formula	case	method	remark	result
reaction Rh(acac)(cod)* → Rh(acac)* + cod* on Rh(111) precovered with 3.8 NH per nm²	1.57 nm² cell, acac: acetylacetonate, cod: 1,5-cyclooctadiene	r2SCAN+rVV10//rev-vdW-DF2	the same calculation in rev-vdW-DF2 missed its lab check on clean surfaces' barriers; DFT didn't follow the whole path; the slab's lower magnetic state isn't used	barrier height from the adsorbed reactant to the transition state 2.32 eV; transition-state level on the energy profile, with the gas-phase reactant as zero -0.27 eV
the reaction Al(acac)(CH3)2* → Al(CH3)2* + acac* on Ru(0001)	acac: acetylacetonate	rev-vdW-DF2	this method missed its lab check; a pose with a barely broken bond is lower; only an estimate, as no saddle converged; further bonds break past the saddle	barrier height from the adsorbed reactant to the transition state 1.05 eV
elementary step CH3C(CH2)O* + * → CH3CO* + CH2* on Mo(110)	-	r2SCAN+rVV10//rev-vdW-DF2	the same calculation in rev-vdW-DF2 missed its lab check	barrier height from the adsorbed reactant to the transition state 0.72 eV
the reaction Al(N(CH3)2)(CH3O)* → Al(N(CH3)2)* + CH3O* on Al-terminated Al3Ta(110)	-	RPBE//rev-vdW-DF2	-	barrier height from the adsorbed reactant to the transition state 0.69 eV
elementary step CH3C* → CH2C* + H* at the Co/Si-terminated (100) surface of CoSi	-	optB88-vdW//rev-vdW-DF2	the same calculation in rev-vdW-DF2 missed its lab check	barrier height from the adsorbed reactant to the transition state 0.76 eV
MoNCl* → MoN* + Cl* on the Mo/N-terminated β-Mo2N(001) surface	-	r2SCAN+rVV10//rev-vdW-DF2	the same calculation in rev-vdW-DF2 missed its lab check; the saddle has no imaginary mode on a rigid slab	barrier height from the adsorbed reactant to the transition state 0.79 eV
CH3N_ad → CH2N_ad + H_ad on RhSi(011) (MnP-type, Si-terminated, axes b < a < c)	-	r2SCAN+rVV10//rev-vdW-DF2	the same calculation in rev-vdW-DF2 missed its lab check	barrier height from the adsorbed reactant to the transition state 0.39 eV
the reaction CH3CH2CH3* → CH3CH2CH2* + H* on Al-terminated Al3Ti(110)	-	RPBE//rev-vdW-DF2	the reactant is unbound in this method, so this means little	barrier height from the adsorbed reactant to the transition state 1.90 eV
surface reaction CHCC(C)CHCHC_ads → CCHCHC(C)CC_ads + H_ads on single-crystal Ir(211)	-	r2SCAN+rVV10//rev-vdW-DF2	the same calculation in rev-vdW-DF2 missed its lab check	barrier height from the adsorbed reactant to the transition state 0.86 eV
the reaction O2* → 2 O* on W(110)	-	r2SCAN+rVV10//rev-vdW-DF2	the same calculation in rev-vdW-DF2 missed its lab check; it probably has a faster way to split; the saddle is mainly another motion than the bond's breaking	barrier height from the adsorbed reactant to the transition state 0.09 eV; transition-state level on the energy profile, with the gas-phase reactant as zero -1.32 eV
reaction Si2H6* → SiH3SiH2* + H* on Si-terminated CoSi2(111) precovered with 3.6 CO per nm²	surface cell area 1.12 nm²	r2SCAN+rVV10//rev-vdW-DF2	the same calculation in rev-vdW-DF2 missed its lab check on clean surfaces' barriers	barrier height from the adsorbed reactant to the transition state 0.47 eV; reverse activation barrier from the separately adsorbed products 1.20 eV; transition-state level on the energy profile, with the gas-phase reactant as zero 0.08 eV
SiH2Br2* → SiHBr2* + H* on the Si/Ti-terminated C54-TiSi2(131) surface (lattice parameters a < b < c)	-	rev-vdW-DF2	this method missed its lab check; an adsorbate has partly split; the barrier may be too low, as DFT didn't follow the whole path; it probably has a faster way to split	barrier height from the adsorbed reactant to the transition state 0.35 eV
elementary step CH2CH* → CH2C* + H* at the Al/Sc-terminated (111) surface of Al3Sc	-	RPBE//rev-vdW-DF2	-	barrier height from the adsorbed reactant to the transition state 0.95 eV
SiI2* → SiI* + I* on the Ni/Si-terminated NiSi(010) surface (lattice parameters b < a < c)	-	optB88-vdW//rev-vdW-DF2	the same calculation in rev-vdW-DF2 missed its lab check	barrier height from the adsorbed reactant to the transition state 0.22 eV; transition-state level on the energy profile, with the gas-phase reactant as zero -2.82 eV
MoOI(a) → MoO(a) + I(a) on the Si-terminated (112) face of the tetragonal polymorph of MoSi2	-	optB88-vdW//rev-vdW-DF2	the same calculation in rev-vdW-DF2 missed its lab check	barrier height from the adsorbed reactant to the transition state 0.48 eV
SiI2N(CH3)2* → SiIN(CH3)2* + I* on the Si-terminated NbSi2(10-12) surface	-	RPBE//rev-vdW-DF2	-	barrier height from the adsorbed reactant to the transition state 0.29 eV
decomposition of surface-bound SiF3I to SiF2I* and F* on Ru/Si-terminated CsCl-type RuSi (110)	-	rev-vdW-DF2	this method missed its lab check; only an estimate, as no saddle converged	barrier height from the adsorbed reactant to the transition state 1.00 eV; transition-state level on the energy profile, with the gas-phase reactant as zero 0.47 eV
ligand dissociation step on Cu(111) (SiHOC(CF3)(CHC(CF3)(O))* → hfac* + SiH*)	hfac: hexafluoroacetylacetonate	optB88-vdW//rev-vdW-DF2	the same calculation in rev-vdW-DF2 missed its lab check	barrier height from the adsorbed reactant to the transition state 0.45 eV